## the reaction Ir(acac)3* → Ir(CH3C(O)CC(CH3)O)(acac)2* + H* on Ir(211) precovered with 5.5 NH per nm², 1.82 nm² cell, acac: acetylacetonate
harmonic transition-state theory on RPBE//rev-vdW-DF2 results
remark: the layer rearranges into a higher form than its reference, and a lower one may exist; the search may have missed a lower arrangement of the layer; may be too fast, as any rise to the separated fragments isn't counted; the reactant is unbound in this method, so this means little
base-10 logarithm of the forward reaction rate constant in s⁻¹ at 200 °C: 6.1
base-10 logarithm of the forward reaction rate constant in s⁻¹ at 300 °C: 7.3
base-10 logarithm of the forward reaction rate constant in s⁻¹ at 400 °C: 8.2

## Mo(CH2CHCHCH2)2* → Mo(CH2CHCHCH2)* + CH2CHCHCH2* on Mo(110)
harmonic transition-state theory on optB88-vdW//rev-vdW-DF2 results
remark: the same calculation in rev-vdW-DF2 missed its lab check on barriers; the barrier may be too low, as DFT didn't follow the whole path; the barrier may be far too high, as the path may not begin at the reactant's lowest pose
base-10 logarithm of the forward reaction rate constant in s⁻¹ at 200 °C: 4.8
base-10 logarithm of the forward reaction rate constant in s⁻¹ at 300 °C: 6.2
base-10 logarithm of the forward reaction rate constant in s⁻¹ at 400 °C: 7.2
300 °C reverse rate constant per site at unit coverages, log10(k/s⁻¹): 5.7

## the reaction CH3CH2I* → CH3CHI* + H* on Ru(0001) precovered with 1.3 PhEt per nm², 1.59 nm² cell, PhEt: ethylbenzene
harmonic transition-state theory on RPBE//rev-vdW-DF2 results
remark: further bonds break past the saddle
base-10 logarithm of the forward reaction rate constant in s⁻¹ at 200 °C: -1.8
base-10 logarithm of the forward reaction rate constant in s⁻¹ at 300 °C: 0.8
base-10 logarithm of the forward reaction rate constant in s⁻¹ at 400 °C: 2.6

## SiHF(ads) → SiF(ads) + H(ads) on NiSi(010) (Ni/Si termination, b < a < c)
harmonic transition-state theory on rev-vdW-DF2 results
remark: this method missed its lab check on barriers
base-10 logarithm of the forward reaction rate constant in s⁻¹ at 200 °C: 10.3
base-10 logarithm of the forward reaction rate constant in s⁻¹ at 300 °C: 10.9
base-10 logarithm of the forward reaction rate constant in s⁻¹ at 400 °C: 11.3
300 °C reverse rate constant per site at unit coverages, log10(k/s⁻¹): 7.9

## reaction AlH3(N(CH3)3)* → AlH2(N(CH3)3)* + H* on Al-terminated RuAl(100) precovered with 7.4 CO per nm², surface cell area 1.07 nm²
harmonic transition-state theory on RPBE//rev-vdW-DF2 results
remark: may be too fast, as any rise to the separated fragments isn't counted
base-10 logarithm of the forward reaction rate constant in s⁻¹ at 200 °C: 1.0
base-10 logarithm of the forward reaction rate constant in s⁻¹ at 300 °C: 3.2
base-10 logarithm of the forward reaction rate constant in s⁻¹ at 400 °C: 4.7
decadic logarithm of the reactive sticking coefficient at 300 °C in the absence of blocking by the layer: -8.1

## reaction Al(CH3CH(CH2)CH3)3* → Al(CH3CH(CH2)CH3)2* + CH3CH(CH2)CH3* on Al-terminated θ-CuAl2(001) precovered with 7.1 Cl per nm², surface cell area 1.83 nm²
harmonic transition-state theory on rev-vdW-DF2 results
remark: this method missed its lab check on clean surfaces' barriers; the surface itself rearranges; it may split as it lands; the layer rearranges into a higher form than its reference, and a lower one may exist; may be too fast, as any rise to the separated fragments isn't counted
base-10 logarithm of the forward reaction rate constant in s⁻¹ at 200 °C: 0.3
base-10 logarithm of the forward reaction rate constant in s⁻¹ at 300 °C: 2.2
base-10 logarithm of the forward reaction rate constant in s⁻¹ at 400 °C: 3.5

## Rh(hfac)(CO)2* → Rh(CF3C(O)CC(CF3)O)(CO)2* + H* step on a rhodium(111) surface precovered with 23.5 boron atoms per nm², 1.57 nm² cell, hfac: hexafluoroacetylacetonate
harmonic transition-state theory on r²SCAN+rVV10//rev-vdW-DF2 results
remark: the same calculation in rev-vdW-DF2 missed its lab check on clean surfaces' barriers; the surface itself rearranges; the layer has a lower arrangement that the search missed; the barrier may be too high, as the path starts above the reactants' lowest state; the layer rearranges into a higher form than its reference, and a lower one may exist; the search may have missed a lower arrangement of the layer; only an estimate, as no saddle converged; the slab's lower magnetic state isn't used; may be too fast, as any rise to the separated fragments isn't counted
base-10 logarithm of the forward reaction rate constant in s⁻¹ at 200 °C: -5.3
base-10 logarithm of the forward reaction rate constant in s⁻¹ at 300 °C: -1.9
base-10 logarithm of the forward reaction rate constant in s⁻¹ at 400 °C: 0.5

## the reaction SiCl2* → SiCl* + Cl* on Mo/Si-terminated tetragonal MoSi2(110)
harmonic transition-state theory on rev-vdW-DF2 results
remark: this method missed its lab check on barriers
base-10 logarithm of the forward reaction rate constant in s⁻¹ at 200 °C: 11.4
base-10 logarithm of the forward reaction rate constant in s⁻¹ at 300 °C: 11.7
base-10 logarithm of the forward reaction rate constant in s⁻¹ at 400 °C: 11.8
300 °C reverse rate constant per site at unit coverages, log10(k/s⁻¹): 8.4
log10 of the reactive sticking coefficient at 300 °C: 0.0

## the reaction SiH3CH3* → CH3* + SiH3* on Si-terminated CoSi2(111) precovered with 9.9 Cl per nm², 1.12 nm² cell
harmonic transition-state theory on optB88-vdW//rev-vdW-DF2 results
remark: the same calculation in rev-vdW-DF2 missed its lab check on clean surfaces' barriers; the surface itself rearranges; the layer has a lower arrangement that the search missed; may include a further rebuilding of the surface; no saddle, and the path may rise further
base-10 logarithm of the forward reaction rate constant in s⁻¹ at 200 °C: -21.2
base-10 logarithm of the forward reaction rate constant in s⁻¹ at 300 °C: -14.9
base-10 logarithm of the forward reaction rate constant in s⁻¹ at 400 °C: -10.4